Calculations on boundary diffusion of Al in hcp Ru along the (10-11)[1-210] symmetric tilt boundary with RPBE (remark: the same calculation in r2SCAN missed its lab check) yield a diffusion barrier of the Al_RuV_Ru pair along [1-210] of 1.75 eV and a diffusion barrier of the Al_RuV_Ru pair along [10-1-2] of 2.33 eV. Calculations on the In knock-on in ordered In0.5Ga0.5As (CuAu-ordered zinc blende structure, bonded to 4 As, 144-atom cell at 0 K, kicked about 3° off [-1-1-1], 67° from pointing at a bonded neighbour, on a line that passes 2.1 Å from the As atom 4.3 Å ahead) with r2SCAN molecular dynamics (remark: not checked against measurements) yield a stored defect energy after relaxation (9.09 eV PKA) of 4.80 eV and a stored defect energy after relaxation (9.95 eV PKA) of 4.80 eV. Calculations on an added C atom (bonded to 4 C at 1.61 to 1.69 Å; 5.8 Å into the 4H-SiC from the interface at the Si face (0001) of 4H-SiC) at C on Si's site (charge 0; 5.8 Å into the 4H-SiC from the interface at the Si face (0001) of 4H-SiC) in a stack of SiO2 on the {0001} faces of 4H-SiC with PBEsol ΔSCF on HSE06 geometries (remark: atoms' shifts narrowly missed their lab check; one small model of the interface) yield a C 1s binding energy minus its average over interior sites of the 4H-SiC without the defect of 3.11 eV, an initial-state C 1s CLS vs. the mean line of the defect-free 4H-SiC interior of 3.17 eV and a screening contribution to the C 1s binding-energy shift, referenced to the average peak position inside the 4H-SiC without the defect of -0.06 eV. Calculations on the insertion RhH(CO)4(g) + SiCl2(g) → Rh(SiHCl2)(CO)4(g) with PW6B95-D3(BJ)//ωB97X-D3(BJ) (remark: the same calculation in ωB97M-V missed its lab check on activation energies) yield a singlet TS enthalpy relative to isolated reactants (T = 298 K) of 47.9 kJ/mol. With r2SCAN ΔSCF on r2SCAN+rVV10 geometries, we obtain for a surface O atom (bonded to Si, and to V of the adsorbate; accepting an H bond from O; 0.6 Å below the adsorbate-free surface's top heavy atom; one of 2 alike) beside the adsorbed product of the step O-H* + O-VOCl2* → (O)2VOCl* + HCl (earlier: VOCl3 binds at O-H and loses Cl as HCl) on amorphous SiO2 with 4.1 OH groups/nm² (coverage 0.69 per nm²) (remark: its lab check passed, but had no case like this; one small patch, and a learned potential made the glass; the surface is metastable, as it has a lower form; the product may have lower forms) an O 1s core-level binding energy (CLBE, from the surface's pre-adsorption vacuum level, aligned to one measured peak) of 538.09 eV, an O 1s relative binding energy (substrate line set to zero) of -0.12 eV, an initial-state part of BE(O 1s) − BE(substrate O 1s) of 0.71 eV and a screening component of the substrate-referenced oxygen 1s binding-energy shift of -0.83 eV. Calculations on an O atom (bonded to 1 Ga and 2 Zn; 2.76 Å from the defect) at an O vacancy holding one H (charge -1; as H on metal; the missing O was bonded to 2 In and 1 Ga; nearest metals In at 1.6 Å, Ga at 2.4 Å, In at 2.4 Å, Ga at 2.8 Å and Zn at 3.1 Å) in amorphous In-Ga-Zn oxide (In:Ga:Zn = 2:3:1) with DFT-r2SCAN (remark: such values missed their lab check; a learned potential made the glass; metals trap two of the electrons, and in HSE06 such forms are almost never as stable as charge +1) yield a NQCC C_Q for ¹⁷O of 5.41 MHz and a quadrupolar asymmetry parameter ηQ of 0.62. Calculations on the HCl-mediated splitting of the In–O bond in the In(OH)2(H2O)-OSi(OH)3 cluster model of indium silicate in aqueous media (3 further explicit waters, etchant at 1 mol/L, its parts already together, a path on which the metal first binds the new group) with ωB97M-V/C-PCM//B3LYP-D4 (remark: this method missed its lab check; includes the metal's uptake of water; the metal may hold too few waters; forms with a further bridge, which can be much lower, were left out) yield a G(reactant complex) − G(separated reactants) at 25 °C of -97.0 kJ/mol, a ΔG‡(TS1) vs. separated reactants (In–Cl formation, 25 °C) of -80.6 kJ/mol, a Gibbs energy change at 25 °C from the separated reactants to the first intermediate (bond uncleaved, metal bearing a new group other than water) of -109.4 kJ/mol, a relative Gibbs energy of TS2 (2 H transfers, 25 °C, separated reactants = 0) of -84.6 kJ/mol, a Gibbs free energy of the second intermediate (bond intact, new non-water ligand on the metal) relative to the separated reactants at 25 °C of -98.7 kJ/mol and a Gibbs free energy change from the isolated reactants to transition state 3 (indium–oxygen bond scission) at 25 °C of -80.3 kJ/mol. With r2SCAN+rVV10, we obtain for the band of the antisymmetric deformation of CH3 bonded to N (the higher in wavenumber of 2 such; 2 modes per cell) at the reacting site after the step SiMe3* → SiMe2* + Me* (earlier: SiMe3(NMe2) dissociates at its bond to NMe2) on pristine Ir(111) slab (1.0 nm² cell) (remark: not checked against measurements; the product may have lower forms) an IR intensity per cell with the field normal to the surface of 3.8 km/mol. With ωB97X-D3(BJ), we obtain for gaseous MoCl5(py)⁻ (triplet, anion of: pentachloro(pyridine)molybdenum) a highest chlorine atomic spin population (Hirshfeld) of 0.10 and a Hirshfeld spin population on the pyridine ligand of 0.03. With RPBE on r2SCAN+rVV10 geometries, we obtain for a shorted capacitor of wurtzite Al0.67Sc0.33N (0001) between W(110) electrodes (8 cation planes thick, ordered alloy with zigzag chains of the rarer cation, bcc W strained to fit the film, abrupt single-domain model, with 1/3 N added for each outermost cation at its top interface, polarized away from the top interface) (remark: not checked against measurements) a Δ(E_CBM − EF) at the top interface relative to the stoichiometric termination of 0.23 eV. With PBEsol on HSE06 geometries, we obtain for a Sc–H defect pair (Sc(Hf)–H(i)) in baddeleyite-type hafnium oxide (charge -1, spin 1/2, about C1 symmetry, nucleus: Hf with 7 O at 2.09 to 2.24 Å and 1 H at 2.35 Å, with the most spin) (remark: hardly checked against measurements for such a metal; this charge is never the stable one; the orbital term is left out, and may be large; the isotropic part lacks core polarization) a ¹⁷⁷Hf Fermi contact hyperfine interaction of -9.39 MHz and a ¹⁷⁷Hf anisotropic hyperfine parameter b (A∥ = a + 2b) of 5.10 MHz. With ωB97M-V/C-PCM//B3LYP-D4, we obtain for the aqueous cleavage of the Si-Si bond of SiH2(OH)-Si(SiH3)2GeH3 (a cluster model of SiGe) by HF2⁻ (3 further explicit waters, etchant at 1 mol/L, associative path) (remark: this method missed its lab check; rough, as its top isn't a saddle) a Gibbs free energy of activation ΔG‡ at 25 °C for the greatest climb from the reactants or any previously reached minimum of 65.7 kJ/mol and a log10 of the reaction rate per bond in 1/s from the Eyring equation at 25 °C with 1 M etchant of 1.3. Calculations on an O atom (bonded to 1 In and 2 Ga at 1.83 to 2.18 Å) in amorphous In-Ga mixed oxide with a molar In-to-Ga ratio of 1:5 (defect-free, quenched sample 3) with HSE06 on r2SCAN geometries (remark: such values missed their lab check; a learned potential made the glass) yield a NQCC C_Q for ¹⁷O of 6.13 MHz. Calculations on a Zr–vacancy defect pair (Zr(Y)–V(O)) in cubic yttrium oxide (in its lowest form at each charge) with DFT-HSE06 (remark: not checked against measurements) yield a V_rel (q = 0) of -3.1 Å³. Calculations on a N–Na defect pair (N(O)–Na(Mg)) in B1 magnesium oxide (in its lowest form at each charge) with DFT-r2SCAN (remark: the supercell may bias an open shell's anisotropy; not checked against measurements) yield a lowest eigenvalue of the elastic dipole tensor in charge state +3, with the Fermi level at the VBM (positive for lattice expansion) of 19.1 eV, a middle of the three eigenvalues of the elastic dipole P, charge state q = +3, Fermi level pinned at the VBM, P > 0 for expansion of 25.0 eV and a largest principal elastic dipole component, q = +3, Fermi level referenced to and set at the VBM (positive sign for lattice dilation) of 34.5 eV. With PBEsol ΔSCF on r2SCAN+rVV10 geometries, we obtain for a C atom (bonded to 3 H and N; one of 8 alike) of intact adsorbed Hf(NMe2)4 on clean NiAl(110) surface (coverage 1.08 per nm²) (remark: not checked against measurements) a core-level C 1s binding-energy shift (relative to C bonded to 3 H and N in gaseous Hf(NMe2)4, a mean over 8 such atoms, after adding the adsorbate-free surface's work function) of -0.77 eV. Calculations on Cu(cyclo[CH2CH2CHCHCH2CHCHCH])(hfac) adsorbed on Al/Cu-terminated η2-CuAl(001) (axes b < c < a) (hfac: hexafluoroacetylacetonate) with rev-vdW-DF2 (remark: close to its periodic image, so may depend on the cell's size) yield a d(Cu–O) in the adsorbate of 2.13 Å, a maximum O-C bond length within the adsorbate of 1.42 Å and a maximum C-F bond length within the adsorbate of 1.37 Å. Calculations on the reaction of adsorbed cyclopentadienyl to give adsorbed CHCHCHCHCH on the (111) surface of copper with harmonic transition-state theory on optB88-vdW//rev-vdW-DF2 (remark: the same calculation in rev-vdW-DF2 missed its lab check on barriers) yield a base-10 logarithm of the forward reaction rate constant in s⁻¹ at 200 °C of -8.3, a base-10 logarithm of the forward reaction rate constant in s⁻¹ at 300 °C of -4.7, a base-10 logarithm of the forward reaction rate constant in s⁻¹ at 400 °C of -2.2 and a log10 kb(300 °C) in s⁻¹, backward reaction of 9.1. With optB88-vdW on rev-vdW-DF2 geometries, we obtain for an ordered monolayer of the alkene C10H20 (Ge-H* + R-CH=CH2 → Ge-CH2CH2R*, R = octyl) on Ge(111), with one H on each top Ge atom (remark: this kind of calculation missed its lab check) a grafting density that minimizes the energy per molecule (candidates 3.61 and 4.81) of 4.81 molecules/nm². Calculations on the reaction TiI4* → TiI3* + I* on Si/Ti-terminated Ti5Si3(0001) with harmonic transition-state theory on RPBE//rev-vdW-DF2 (remark: the program warned about an electronic state; it probably has a faster way to split; no saddle, as the path falls straight to the products; further bonds break past the saddle) yield a base-10 logarithm of the forward reaction rate constant in s⁻¹ at 200 °C of 12.8, a base-10 logarithm of the forward reaction rate constant in s⁻¹ at 300 °C of 12.7, a base-10 logarithm of the forward reaction rate constant in s⁻¹ at 400 °C of 12.6 and a common logarithm of the rate constant of the back reaction in s⁻¹ per site, at 300 °C and unit coverages of -7.9. Calculations on a C atom (bonded to O and Co, and to 3 Co of the surface; one of 2 alike) of intact adsorbed CoCp(CO)2 on bare Co(0001) (coverage 1.19 per nm²) with r2SCAN on r2SCAN+rVV10 geometries yield a Bader effective charge of carbon in the ground state of 0.43 e, a Q_Bader of C (final state, incl. core-hole charge) of -0.28 e and a Bader electrons gained by the adsorbate upon core-hole creation (overestimates the charge transfer) of 1.07. Calculations on solid Re(C10H15)(CO)3 (C10H15 has SMILES CC1=C(C)CC(C)=C(C)[CH-]1) (molecular crystal, space group P21/c, 4 formula units per primitive cell, hypothetical packing copied from the Mn analogue) with r2SCAN+rVV10//rev-vdW-DF2 (remark: the same calculation in rev-vdW-DF2 missed its lab check on differences between like compounds) yield a static sublimation energy without vibrational contributions of 105.8 kJ/mol and a molar enthalpy of sublimation at T = 298 K of 101.0 kJ/mol. Calculations on Sc on Hf's site next to Ti on Hf's site in HfZrO4 (Pc) (polar orthorhombic phase, Hf and Zr in alternate (001) planes, charge 0, spin 1/2, about C1 symmetry, nucleus: O with 1 Sc at 2.16 Å, 1 Ti at 2.16 Å, 1 Zr at 2.28 Å and 2 O at 2.40 to 2.48 Å, with the most spin) with DFT-HSE06 (remark: a lower, rearranged state exists) yield an isotropic hyperfine parameter a for ¹⁷O of -50.2 MHz, a ¹⁷O dipolar hyperfine coupling T (A∥ = a_iso + 2T) of -119 MHz, a ¹⁷O quadrupole coupling constant of -13.1 MHz, an electric field gradient asymmetry parameter of 0.10, a Voronoi spin population of the atom of 0.794 electrons and a Ns↑ − Ns↓ in the atom's PAW sphere of 0.012 electrons. Calculations on an O atom (bonded to 2 Ga and 1 Zn; 2.96 Å from the defect) at an O vacancy holding one H (charge +1; as H on metal; the missing O was bonded to 3 Ga; nearest metals Ga at 1.8 Å, Ga at 1.9 Å, Ga at 2.9 Å, Ga at 3.5 Å and Zn at 3.5 Å) in amorphous Ga-Zn oxide (Ga:Zn = 2:1) with DFT-r2SCAN (remark: such values missed their lab check; a learned potential made the glass) yield a NQCC C_Q for ¹⁷O of -4.82 MHz and a quadrupolar asymmetry parameter ηQ of 0.87.